Computed values

| compound | space group | case | method | result |
|---|---|---|---|---|
| Ga$_2$AlP$_2$As | Imm2, #44 | - | PBEsol | lowest q = 0 optical phonon frequency ν$_{opt}$ (minus sign if imaginary) 93.25 cm^-1; direction-averaged lattice contribution to the thermal conductivity at 300 K 36.32 W m-1 K-1; isotropic average of the lattice thermal conductivity tensor at 300 K in the absence of isotopic disorder 37.13 W m-1 K-1 |
| Mg$_2$HgGe | Fm$\bar{3}$m, #225 | - | PBEsol | lowest q = 0 optical phonon frequency ν$_{opt}$ (minus sign if imaginary) 75.30 cm^-1 |
| Zn$_4$S$_3$Se | Amm2, #38 | - | r2SCAN | lowest q = 0 optical phonon frequency ν$_{opt}$ (minus sign if imaginary) 63.01 cm^-1; direction-averaged lattice contribution to the thermal conductivity at 300 K 19.89 W m-1 K-1; isotropic average of the lattice thermal conductivity tensor at 300 K in the absence of isotopic disorder 20.94 W m-1 K-1 |
| GaAlNP | P3m1, #156 | - | SevenNet-l3i5 (machine-learned potential) | lowest q = 0 optical phonon frequency ν$_{opt}$ (minus sign if imaginary) 63.85 cm^-1 |
| SrMg$_2$Au | Cmcm, #63 | - | HSEsol | lowest q = 0 optical phonon frequency ν$_{opt}$ (minus sign if imaginary) 52.75 cm^-1 |
| Cd2GaBiO6 | R3 | on the lattice of Cd2AlBiO6 | PBEsol | lowest q = 0 optical phonon frequency ν$_{opt}$ (minus sign if imaginary) 94.84 cm^-1 |
| Na$_2$InGaH$_4$ | Amm2, #38 | - | HSE06 | lowest q = 0 optical phonon frequency ν$_{opt}$ (minus sign if imaginary) -47.18 cm^-1 |
| Fe$_6$Al$_3$VSi$_2$ | Cmmm, #65 | +0.8% uniaxial strain along [001] | PET-OMat-S (machine-learned potential) | lowest q = 0 optical phonon frequency ν$_{opt}$ (minus sign if imaginary) 183.2 cm^-1 |
| HgYAuGa | F$\bar{4}$3m, #216 | on the lattice of MgYAuGa | HSE06 | lowest q = 0 optical phonon frequency ν$_{opt}$ (minus sign if imaginary) 84.12 cm^-1 |
| SrPdAg4 | F-43m | - | PBEsol | lowest q = 0 optical phonon frequency ν$_{opt}$ (minus sign if imaginary) 38.37 cm^-1; dimensionless electron–phonon coupling λ$_{el}$-ph 0.310; electron MFP at 300 K 11.49 nm |
| Li$_2$Zn$_2$AsP | Cm, #8 | +1.2% uniaxial strain along [100] | r2SCAN | lowest q = 0 optical phonon frequency ν$_{opt}$ (minus sign if imaginary) 88.87 cm^-1; direction-averaged optical dielectric constant 10.69; static refractive index n(0) averaged over directions 3.269 |
| CsPdI$_3$ | C2/m, #12 | - | HSE06 | lowest q = 0 optical phonon frequency ν$_{opt}$ (minus sign if imaginary) 16.67 cm^-1 |
| AgAuI$_2$ | P6$_3$/mmc, #194 | on the lattice of KAuI2 | PBEsol | lowest q = 0 optical phonon frequency ν$_{opt}$ (minus sign if imaginary) -63.11 cm^-1; direction-averaged optical dielectric constant 4.105; static refractive index n(0) averaged over directions 2.026 |
| TiAl3-type Pd3In | I4/mmm | +2% biaxial strain in the (110) plane | PBEsol | lowest q = 0 optical phonon frequency ν$_{opt}$ (minus sign if imaginary) 129.8 cm^-1 |
| Cu$_{10}$SnGe | C2/m, #12 | at 1.5 GPa | PET-OMat-S (machine-learned potential) | lowest q = 0 optical phonon frequency ν$_{opt}$ (minus sign if imaginary) 71.18 cm^-1 |
| alpha-quartz SiO2 | P3221 | +4.5% shear strain between [1-100] and [0001] | non-SCC DFTB (tight binding) | lowest q = 0 optical phonon frequency ν$_{opt}$ (minus sign if imaginary) 96.36 cm^-1 |